## gas-phase reaction Si(CH3)2(N(CH3)2)2 + cyclo[CH2SiH2CH2SiH2] → Si(CH3)2(N(CH3)2)(CH2SiH2CH2SiH2N(CH3)2), second reactant: a molecular model of a carbosilane ring of two Si; surface modeled: a low-k organosilicate
transition-state theory with Eckart tunneling on ωB97M-V//ωB97X-D3(BJ) results
remark: not checked against measurements
log10 rate constant (cm3 molecule-1 s-1, 100 °C, high-P limit): -38.4
log10 rate constant (cm3 molecule-1 s-1, 200 °C, high-P limit): -33.9
log10 rate constant (cm3 molecule-1 s-1, 300 °C, high-P limit): -30.9
log10 rate constant (cm3 molecule-1 s-1, 400 °C, high-P limit): -28.8

## gas-phase abstraction Ru(CH2CHCHCH2)(PhEt) + CH3 → Ru(cyclo[C(CHCH3)CHCHCHCHCH])(CH2CHCHCH2) + CH4, PhEt: ethylbenzene
transition-state theory with Eckart tunneling on PW6B95-D3(BJ)//ωB97X-D3(BJ) results
remark: not checked against measurements
log10 rate constant (cm3 molecule-1 s-1, 100 °C, high-P limit): -16.6
log10 rate constant (cm3 molecule-1 s-1, 200 °C, high-P limit): -16.0
log10 rate constant (cm3 molecule-1 s-1, 300 °C, high-P limit): -15.5
log10 rate constant (cm3 molecule-1 s-1, 400 °C, high-P limit): -15.1

## gas-phase abstraction Cu(iPr-amd) + Cl → Cu(CH3CH(CH3)NC(CH3)NC(CH3)CH3) + HCl, iPr-amd: N,N'-diisopropylacetamidinate
transition-state theory with Eckart tunneling on ωB97M-V//ωB97X-D3(BJ) results
remark: not checked against measurements; in ωB97M-V at 300 °C it's limited by collisions, so only an upper bound; overstated, as the saddle lies below the reactants; the pair may be trapped as a complex
log10 rate constant (cm3 molecule-1 s-1, 100 °C, high-P limit): -9.4
log10 rate constant (cm3 molecule-1 s-1, 200 °C, high-P limit): -9.3
log10 rate constant (cm3 molecule-1 s-1, 300 °C, high-P limit): -9.3
log10 rate constant (cm3 molecule-1 s-1, 400 °C, high-P limit): -9.3

## the gas-phase protolysis RhF6 + N2H4 → Rh(NH2NH)F5 + HF
transition-state theory with Eckart tunneling on PW6B95-D3(BJ)//ωB97X-D3(BJ) results
remark: the same calculation in ωB97M-V missed its lab check on rates; in ωB97M-V at 300 °C it's limited by collisions, so only an upper bound; overstated, as the saddle lies below the reactants
log10 rate constant (cm3 molecule-1 s-1, 100 °C, high-P limit): -9.4
log10 rate constant (cm3 molecule-1 s-1, 200 °C, high-P limit): -9.3
log10 rate constant (cm3 molecule-1 s-1, 300 °C, high-P limit): -9.3
log10 rate constant (cm3 molecule-1 s-1, 400 °C, high-P limit): -9.3

## gas-phase reaction Hf(CH3O)(MeCp)2(CH3) + C6H5OH → Hf(OC6H5)(MeCp)2(CH3) + CH3OH, second reactant: a molecular model of a phenolic hydroxyl; surface modeled: an oxidised carbon mask, or a resist
transition-state theory with Eckart tunneling on r²SCAN-D4//ωB97X-D3(BJ) results
remark: not checked against measurements; overstated, as the saddle lies below the reactants
log10 rate constant (cm3 molecule-1 s-1, 100 °C, high-P limit): -16.0
log10 rate constant (cm3 molecule-1 s-1, 200 °C, high-P limit): -16.2
log10 rate constant (cm3 molecule-1 s-1, 300 °C, high-P limit): -16.4
log10 rate constant (cm3 molecule-1 s-1, 400 °C, high-P limit): -16.4

## formation of Si(OCH2)(OCH3)3 and H2 from Si(OCH3)4 and a free H atom via gas-phase abstraction
transition-state theory with Eckart tunneling on PBE0-D3(BJ)//ωB97X-D3(BJ) results
log10 rate constant (cm3 molecule-1 s-1, 100 °C, high-P limit): -12.5
log10 rate constant (cm3 molecule-1 s-1, 200 °C, high-P limit): -12.1
log10 rate constant (cm3 molecule-1 s-1, 300 °C, high-P limit): -11.7
log10 rate constant (cm3 molecule-1 s-1, 400 °C, high-P limit): -11.5

## the gas-phase protolysis HfI4 + CH3OH → Hf(CH3O)I3 + HI
transition-state theory with Eckart tunneling on r²SCAN-D4//ωB97X-D3(BJ) results
remark: the same calculation in ωB97M-V missed its lab check on rates
log10 rate constant (cm3 molecule-1 s-1, 100 °C, high-P limit): -13.5
log10 rate constant (cm3 molecule-1 s-1, 200 °C, high-P limit): -13.5
log10 rate constant (cm3 molecule-1 s-1, 300 °C, high-P limit): -13.5
log10 rate constant (cm3 molecule-1 s-1, 400 °C, high-P limit): -13.5

## the gas-phase abstraction Co(tmeda)Cl2 + H → Co(tmeda)Cl + HCl, tmeda: tetramethylethylenediamine
transition-state theory with Eckart tunneling on PBE0-D3(BJ)//ωB97X-D3(BJ) results
remark: not checked against measurements; in ωB97M-V at 300 °C it's limited by collisions, so only an upper bound; overstated, as the saddle lies below the reactants
log10 rate constant (cm3 molecule-1 s-1, 100 °C, high-P limit): -8.7
log10 rate constant (cm3 molecule-1 s-1, 200 °C, high-P limit): -8.6
log10 rate constant (cm3 molecule-1 s-1, 300 °C, high-P limit): -8.6
log10 rate constant (cm3 molecule-1 s-1, 400 °C, high-P limit): -8.6

## SiH2Cl2 + H2O2 → SiH2ClOOH + HCl (gas-phase protonolysis)
transition-state theory with Eckart tunneling on CCSD(T)//ωB97X-D3(BJ) results
remark: the same calculation in ωB97M-V missed its lab check on rates; part of the path wasn't followed, so the barrier may be higher
log10 rate constant (cm3 molecule-1 s-1, 100 °C, high-P limit): -24.8
log10 rate constant (cm3 molecule-1 s-1, 200 °C, high-P limit): -22.5
log10 rate constant (cm3 molecule-1 s-1, 300 °C, high-P limit): -21.0
log10 rate constant (cm3 molecule-1 s-1, 400 °C, high-P limit): -19.9

## gas-phase oxidative addition MoCp(CO)(NO) + CH3OH → MoH(CH3O)Cp(CO)(NO)
transition-state theory with Eckart tunneling on r²SCAN-D4//ωB97X-D3(BJ) (ωB97X-V for some structures) results
remark: the same calculation in ωB97M-V missed its lab check on rates; may be far slower at low pressure
log10 rate constant (cm3 molecule-1 s-1, 100 °C, high-P limit): -10.7
log10 rate constant (cm3 molecule-1 s-1, 200 °C, high-P limit): -11.5
log10 rate constant (cm3 molecule-1 s-1, 300 °C, high-P limit): -12.1
log10 rate constant (cm3 molecule-1 s-1, 400 °C, high-P limit): -12.4

## gas-phase abstraction Pt(MeCp)(CH3)3 + H → Pt(MeCp)(CH2)(CH3)2 + H2
transition-state theory with Eckart tunneling on r²SCAN-D4//ωB97X-D3(BJ) results
remark: not checked against measurements
log10 rate constant (cm3 molecule-1 s-1, 100 °C, high-P limit): -11.4
log10 rate constant (cm3 molecule-1 s-1, 200 °C, high-P limit): -11.3
log10 rate constant (cm3 molecule-1 s-1, 300 °C, high-P limit): -11.2
log10 rate constant (cm3 molecule-1 s-1, 400 °C, high-P limit): -11.1

## gas-phase silylation InCp + SiH4 → In(SiH3) + CpH
transition-state theory with Eckart tunneling on ωB97M-V//ωB97X-D3(BJ) results
remark: not checked against measurements
log10 rate constant (cm3 molecule-1 s-1, 100 °C, high-P limit): -41.2
log10 rate constant (cm3 molecule-1 s-1, 200 °C, high-P limit): -35.1
log10 rate constant (cm3 molecule-1 s-1, 300 °C, high-P limit): -31.0
log10 rate constant (cm3 molecule-1 s-1, 400 °C, high-P limit): -28.1

## gas-phase abstraction pathway from WF6 + SiCl3 to WF5 + SiCl3F
transition-state theory with Eckart tunneling on ωB97M-V//ωB97X-D3(BJ) results
remark: not checked against measurements; strong spin-orbit coupling is left out
log10 rate constant (cm3 molecule-1 s-1, 100 °C, high-P limit): -15.8
log10 rate constant (cm3 molecule-1 s-1, 200 °C, high-P limit): -15.4
log10 rate constant (cm3 molecule-1 s-1, 300 °C, high-P limit): -15.2
log10 rate constant (cm3 molecule-1 s-1, 400 °C, high-P limit): -15.0

## MoO2Cl2 + CH3OH → MoO2(CH3O)Cl + HCl (gas-phase protonolysis)
transition-state theory with Eckart tunneling on CCSD(T)//ωB97X-D3(BJ) results
remark: the same calculation in ωB97M-V missed its lab check on rates; its basis overbinds saddles with such heavy atoms, so the barrier is probably too low
log10 rate constant (cm3 molecule-1 s-1, 100 °C, high-P limit): -18.2
log10 rate constant (cm3 molecule-1 s-1, 200 °C, high-P limit): -17.4
log10 rate constant (cm3 molecule-1 s-1, 300 °C, high-P limit): -16.8
log10 rate constant (cm3 molecule-1 s-1, 400 °C, high-P limit): -16.4

## MoO2Br2 + Al(C2H5)3 → MoO2(C2H5)Br + Al(C2H5)2Br (gas-phase ligand exchange)
transition-state theory with Eckart tunneling on PW6B95-D3(BJ)//ωB97X-D3(BJ) results
remark: not checked against measurements; overstated, as the saddle lies below the reactants
log10 rate constant (cm3 molecule-1 s-1, 100 °C, high-P limit): -10.1
log10 rate constant (cm3 molecule-1 s-1, 200 °C, high-P limit): -11.3
log10 rate constant (cm3 molecule-1 s-1, 300 °C, high-P limit): -12.2
log10 rate constant (cm3 molecule-1 s-1, 400 °C, high-P limit): -12.8

## gas-phase reaction Ru(C2H5)Cp(CO) + Si(OH)(NH2)3 → RuH(OSi(NH2)3)(C2H5)Cp(CO), second reactant: a molecular model of a silanol on nitride; surface modeled: silicon nitride
transition-state theory with Eckart tunneling on PBE0-D3(BJ)//ωB97X-D3(BJ) results
remark: not checked against measurements
log10 rate constant (cm3 molecule-1 s-1, 100 °C, high-P limit): -27.8
log10 rate constant (cm3 molecule-1 s-1, 200 °C, high-P limit): -25.4
log10 rate constant (cm3 molecule-1 s-1, 300 °C, high-P limit): -23.8
log10 rate constant (cm3 molecule-1 s-1, 400 °C, high-P limit): -22.6

## TiCl4 + Al(CH3)3 → Ti(CH3)Cl3 + Al(CH3)2Cl (gas-phase ligand exchange)
transition-state theory with Eckart tunneling on r²SCAN-D4//ωB97X-D3(BJ) results
remark: not checked against measurements; overstated, as the saddle lies below the reactants
log10 rate constant (cm3 molecule-1 s-1, 100 °C, high-P limit): -13.9
log10 rate constant (cm3 molecule-1 s-1, 200 °C, high-P limit): -14.0
log10 rate constant (cm3 molecule-1 s-1, 300 °C, high-P limit): -14.0
log10 rate constant (cm3 molecule-1 s-1, 400 °C, high-P limit): -14.0

## gas-phase abstraction pathway from HfCl4 + SiCl3 to HfCl3 + SiCl4
transition-state theory with Eckart tunneling on PBE0-D3(BJ)//ωB97X-D3(BJ) results
remark: not checked against measurements; strong spin-orbit coupling is left out
log10 rate constant (cm3 molecule-1 s-1, 100 °C, high-P limit): -18.4
log10 rate constant (cm3 molecule-1 s-1, 200 °C, high-P limit): -17.7
log10 rate constant (cm3 molecule-1 s-1, 300 °C, high-P limit): -17.2
log10 rate constant (cm3 molecule-1 s-1, 400 °C, high-P limit): -16.8

## gas-phase formation of MoO2(SiH3)I and HI from MoO2I2 and SiH4 by silylation
transition-state theory with Eckart tunneling on r²SCAN-D4//ωB97X-D3(BJ) results
remark: not checked against measurements
log10 rate constant (cm3 molecule-1 s-1, 100 °C, high-P limit): -34.5
log10 rate constant (cm3 molecule-1 s-1, 200 °C, high-P limit): -29.9
log10 rate constant (cm3 molecule-1 s-1, 300 °C, high-P limit): -26.8
log10 rate constant (cm3 molecule-1 s-1, 400 °C, high-P limit): -24.6

## gas-phase formation of WO(SiHCl2)Cl3 and HCl from WOCl4 and SiH2Cl2 by silylation
transition-state theory with Eckart tunneling on CCSD(T)//ωB97X-D3(BJ) (ωB97X-V for some structures) results
remark: not checked against measurements; its basis overbinds saddles with such heavy atoms, so the barrier is probably too low
log10 rate constant (cm3 molecule-1 s-1, 100 °C, high-P limit): -34.2
log10 rate constant (cm3 molecule-1 s-1, 200 °C, high-P limit): -30.0
log10 rate constant (cm3 molecule-1 s-1, 300 °C, high-P limit): -27.3
log10 rate constant (cm3 molecule-1 s-1, 400 °C, high-P limit): -25.3

## gas-phase abstraction Ru(C2H5)Cp(CO)2 + H → Ru(CH3CH)Cp(CO)2 + H2
transition-state theory with Eckart tunneling on PW6B95-D3(BJ)//ωB97X-D3(BJ) results
remark: not checked against measurements
log10 rate constant (cm3 molecule-1 s-1, 100 °C, high-P limit): -11.9
log10 rate constant (cm3 molecule-1 s-1, 200 °C, high-P limit): -11.7
log10 rate constant (cm3 molecule-1 s-1, 300 °C, high-P limit): -11.5
log10 rate constant (cm3 molecule-1 s-1, 400 °C, high-P limit): -11.4

## gas-phase reaction Hf(CH3O)3Cp + Si(NH2)4 → Hf(NHSi(NH2)3)(CH3O)3 + CpH, second reactant: a molecular model of an amino group; surface modeled: silicon nitride
transition-state theory with Eckart tunneling on PW6B95-D3(BJ)//ωB97X-D3(BJ) results
remark: not checked against measurements; another of the model's groups binds in the highest saddle, which may lie too low
log10 rate constant (cm3 molecule-1 s-1, 100 °C, high-P limit): -24.1
log10 rate constant (cm3 molecule-1 s-1, 200 °C, high-P limit): -22.5
log10 rate constant (cm3 molecule-1 s-1, 300 °C, high-P limit): -21.4
log10 rate constant (cm3 molecule-1 s-1, 400 °C, high-P limit): -20.5

## the gas-phase reaction WF6 + C6H5OH → W(OC6H5)F5 + HF, second reactant: a molecular model of a phenolic hydroxyl; surface modeled: an oxidised carbon mask, or a resist
transition-state theory with Eckart tunneling on PBE0-D3(BJ)//ωB97X-D3(BJ) results
remark: not checked against measurements
log10 rate constant (cm3 molecule-1 s-1, 100 °C, high-P limit): -25.0
log10 rate constant (cm3 molecule-1 s-1, 200 °C, high-P limit): -22.9
log10 rate constant (cm3 molecule-1 s-1, 300 °C, high-P limit): -21.5
log10 rate constant (cm3 molecule-1 s-1, 400 °C, high-P limit): -20.6

## gas-phase reaction SiCl(CH3)3 + SiH(OSiH3)3 → SiH(CH3)3 + SiCl(OSiH3)3, second reactant: a molecular model of a hydride; surface modeled: silica
transition-state theory with Eckart tunneling on PW6B95-D3(BJ)//ωB97X-D3(BJ) results
remark: not checked against measurements
log10 rate constant (cm3 molecule-1 s-1, 100 °C, high-P limit): -38.4
log10 rate constant (cm3 molecule-1 s-1, 200 °C, high-P limit): -33.7
log10 rate constant (cm3 molecule-1 s-1, 300 °C, high-P limit): -30.5
log10 rate constant (cm3 molecule-1 s-1, 400 °C, high-P limit): -28.3

## homogeneous gas reaction in which Pt(CH3)2 oxidatively adds H2O to afford PtH(CH3)2(OH)
transition-state theory with Eckart tunneling on PBE0-D3(BJ)//ωB97X-D3(BJ) results
remark: the same calculation in ωB97M-V missed its lab check on rates; may be far slower at low pressure
log10 rate constant (cm3 molecule-1 s-1, 100 °C, high-P limit): -23.2
log10 rate constant (cm3 molecule-1 s-1, 200 °C, high-P limit): -21.0
log10 rate constant (cm3 molecule-1 s-1, 300 °C, high-P limit): -19.5
log10 rate constant (cm3 molecule-1 s-1, 400 °C, high-P limit): -18.5

## gas-phase abstraction TiCpCl3 + CH3 → TiCpCl2 + CH3Cl
transition-state theory with Eckart tunneling on r²SCAN-D4//ωB97X-D3(BJ) results
remark: not checked against measurements
log10 rate constant (cm3 molecule-1 s-1, 100 °C, high-P limit): -17.3
log10 rate constant (cm3 molecule-1 s-1, 200 °C, high-P limit): -16.5
log10 rate constant (cm3 molecule-1 s-1, 300 °C, high-P limit): -15.9
log10 rate constant (cm3 molecule-1 s-1, 400 °C, high-P limit): -15.5

## Al(CH3)2Cl + SiCl4 → Al(CH3)Cl2 + SiCl3CH3 (gas-phase ligand exchange)
transition-state theory with Eckart tunneling on PW6B95-D3(BJ)//ωB97X-D3(BJ) results
remark: not checked against measurements
log10 rate constant (cm3 molecule-1 s-1, 100 °C, high-P limit): -27.2
log10 rate constant (cm3 molecule-1 s-1, 200 °C, high-P limit): -24.7
log10 rate constant (cm3 molecule-1 s-1, 300 °C, high-P limit): -23.1
log10 rate constant (cm3 molecule-1 s-1, 400 °C, high-P limit): -21.9

## RhCl(CO)2 + CH3CH(CH3)OH → Rh(CH3CH(CH3)O)(CO)2 + HCl (protonolysis, gas phase)
transition-state theory with Eckart tunneling on r²SCAN-D4//ωB97X-D3(BJ) results
remark: the same calculation in ωB97M-V missed its lab check on rates
log10 rate constant (cm3 molecule-1 s-1, 100 °C, high-P limit): -18.3
log10 rate constant (cm3 molecule-1 s-1, 200 °C, high-P limit): -17.8
log10 rate constant (cm3 molecule-1 s-1, 300 °C, high-P limit): -17.5
log10 rate constant (cm3 molecule-1 s-1, 400 °C, high-P limit): -17.3

## MoO2Br2 + BCl3 → MoO2BrCl + BBrCl2 (gas-phase ligand exchange)
transition-state theory with Eckart tunneling on PBE0-D3(BJ)//ωB97X-D3(BJ) results
remark: not checked against measurements
log10 rate constant (cm3 molecule-1 s-1, 100 °C, high-P limit): -21.7
log10 rate constant (cm3 molecule-1 s-1, 200 °C, high-P limit): -20.2
log10 rate constant (cm3 molecule-1 s-1, 300 °C, high-P limit): -19.3
log10 rate constant (cm3 molecule-1 s-1, 400 °C, high-P limit): -18.6

## the gas-phase reaction HfCp2Cl2 + SiH(NH2)3 → HfHCpCl2 + Si(NH2)3(cyclo[CHCHCHCHCH]), second reactant: a molecular model of a hydride on nitride; surface modeled: silicon nitride
transition-state theory with Eckart tunneling on r²SCAN-D4//ωB97X-D3(BJ) results
remark: not checked against measurements
log10 rate constant (cm3 molecule-1 s-1, 100 °C, high-P limit): -38.0
log10 rate constant (cm3 molecule-1 s-1, 200 °C, high-P limit): -33.4
log10 rate constant (cm3 molecule-1 s-1, 300 °C, high-P limit): -30.3
log10 rate constant (cm3 molecule-1 s-1, 400 °C, high-P limit): -28.1

## WCl5 + HI → WCl4I + HCl (gas-phase protonolysis)
transition-state theory with Eckart tunneling on PBE0-D3(BJ)//ωB97X-D3(BJ) results
remark: the same calculation in ωB97M-V missed its lab check on rates; strong spin-orbit coupling is left out
log10 rate constant (cm3 molecule-1 s-1, 100 °C, high-P limit): -14.2
log10 rate constant (cm3 molecule-1 s-1, 200 °C, high-P limit): -13.9
log10 rate constant (cm3 molecule-1 s-1, 300 °C, high-P limit): -13.8
log10 rate constant (cm3 molecule-1 s-1, 400 °C, high-P limit): -13.6

## gas-phase ligand exchange Ru(C2H5)Cp(CO)2 + AlCl3 → RuCpCl(CO)2 + Al(C2H5)Cl2
transition-state theory with Eckart tunneling on r²SCAN-D4//ωB97X-D3(BJ) results
remark: not checked against measurements
log10 rate constant (cm3 molecule-1 s-1, 100 °C, high-P limit): -21.6
log10 rate constant (cm3 molecule-1 s-1, 200 °C, high-P limit): -20.3
log10 rate constant (cm3 molecule-1 s-1, 300 °C, high-P limit): -19.4
log10 rate constant (cm3 molecule-1 s-1, 400 °C, high-P limit): -18.8